{"formula": "asymmetric 38.8° grain boundary (-8 -11 10)/(16 -5 -2) (Σ95) in fcc Cu", "xc": "r²SCAN", "largest Voronoi-vertex distance to the nearest nucleus [Å]": 1.99}